bare Ir(111), intact adsorbed O3, coverage 0.98 per nm² by r2SCAN on r2SCAN+rVV10 geometries (remark: at best metastable, as a reacted form is lower) → post-adsorption work function φ 5.86 eV